Q: What does HISS give for a complex of C substituting for Si and interstitial H (C_Si–Hᵢ) in zinc-blende SiGe (atomically ordered alloy, net magnetization 1 μB/cell (q = 0), 0 μB/cell (q = -1), metastable structure at q = -1) (remark: the same atoms are lower as another defect; such barriers missed their lab check, and real ones can be far lower)?
A: The ΔEb for electron capture, q = 0 (classical, from potential energy curves along the configuration coordinate) is 0.00 eV, the electron capture barrier from Marcus theory (initial charge state 0) is 0.00 eV and the Marcus activation energy for hole capture by the defect in charge state -1 is 1.14 eV.